{"compound": "Cl-passivated Si(100)-2×1 with each dimer atom bonded to one Cl", "system": "reaction AsH3 → AsH2* + H* (opening one of the surface's Si-Si bonds), 1.18 nm² cell", "method": "r2SCAN+rVV10", "d_TS(As–Si) of the bond formed in the reaction [Å]": 2.38, "d_TS(H–Si) of the bond formed in the reaction [Å]": 1.93, "As–H separation at the saddle point for the bond that breaks [Å]": 1.61, "Si-Si distance at the transition state, for a bond that the reaction breaks [Å]": 3.08, "lower limit of the transition-state imaginary frequency [cm⁻¹]": 878}
{"compound": "otherwise H-covered Si(001) with a (2×1) reconstruction", "system": "reaction AsH2C(CH3)3(g) → AsHC(CH3)3* + H* (dissociative adsorption; AsHC(CH3)3 goes to the Si atom and H to the Ge atom) at the two atoms of one dimer (bare Si and bare Ge), 2.36 nm² cell", "method": "r2SCAN+rVV10", "d(As–Si) at the TS (bond formed) [Å]": 2.38, "d(H–Ge) at the TS (bond formed) [Å]": 2.17, "R(As-H) in the transition-state geometry, bond broken [Å]": 1.64, "lower bound on the TS imaginary frequency [cm⁻¹]": 688}